{"compound": "Ir6In5B2", "space_group": "P-62m", "method": "r²SCAN", "worst-axis ρ_0λ [×10⁻¹⁶ Ω m²]": 27.8}
{"compound": "Ac₂Cs₃S₆Y", "space_group": "C2/m", "method": "r²SCAN+rVV10", "formation energy [eV atom⁻¹]": -2.17}
{"compound": "Y2WO6", "space_group": "P212121", "method": "GW (G0W0@r²SCAN)", "computed energy band gap [eV]": 5.46}
{"compound": "AlKO₄Ti", "space_group": "P31c", "method": "r²SCAN", "in-plane (ab) hole effective mass [m_0]": 8.2, "m*_h,∥c [m_0]": 1.3}